DFT results

Calculations on Ti4GeC2P (space group P-6m2) (+1% [11-20] uniaxial strain, lateral dimensions fixed) with MS-B86bl yield an electronic DOS in a window of about ±0.2 eV centered on the Fermi energy of 0.378 states/eV per atom.
With DFT (LDA), we obtain for TaRuCu4 (space group F-43m) an electronic DOS in a window of about ±0.2 eV centered on the Fermi energy of 0.642 states/eV per atom.
Calculations on Hf2V3Co (space group R-3m) (at p = 5 GPa) with DFT (r2SCAN) yield an electronic DOS in a window of about ±0.2 eV centered on the Fermi energy of 0.648 states/eV per atom.
With DFT-PBEsol, we obtain for ordered Mg0.5Zn1.5La (space group P4/mmm) (sheared by +4.5% between the [110] and [001] axes) an electronic DOS in a window of about ±0.2 eV centered on the Fermi energy of 0.783 states/eV per atom, an E_strain of 4.472 meV per atom and a τ of 1.434 GPa.
With AM05, we obtain for NbV3 (space group P4/nmm) (in the unit cell of HfV3) an electronic DOS in a window of about ±0.2 eV centered on the Fermi energy of 1.650 states/eV per atom.
Calculations on Zr2Ta2C3 (space group C2/m) with OFR2 yield an electronic DOS in a window of about ±0.2 eV centered on the Fermi energy of 0.294 states/eV per atom.
Calculations on Pd6SiC2 (space group P-6) (in the unit cell of Ti6SiC2) with DFT-PBEsol yield an electronic DOS in a window of about ±0.2 eV centered on the Fermi energy of 0.267 states/eV per atom.
Calculations on Mn4FePtNi4 (space group P4mm) ((001) in-plane biaxial strain of +1.6%) with PBEsol+SOC yield an electronic DOS in a window of about ±0.2 eV centered on the Fermi energy of 0.833 states/eV per atom, a highest spin moment of any atom of 3.444 μ_B and a highest atom-resolved orbital moment m_L in absolute value of 0.070 μ_B.